DFT results

* Si0.5Ge0.5(100) with Si–Ge dimers carrying OH on the Si and H on the Ge, the Si end alternating from side to side along the row, recoil ejection of Si(OH) from the surface, kick along the outward normal to the group Si(OH) as a whole, which has 2 Si-Ge and 1 Si-Si bonds to the surface and whose Si lies 2.13 Å below the highest atom, 1.22 nm² cell at 0 K: r2SCAN molecular dynamics (remark: not checked against measurements) estimated kinetic energy of outward center-of-mass motion of escaped Si(OH) for a recoil of 8.098 eV 0.47 eV, estimated kinetic energy of outward center-of-mass motion of escaped Si(OH) for a recoil of 8.617 eV 1.01 eV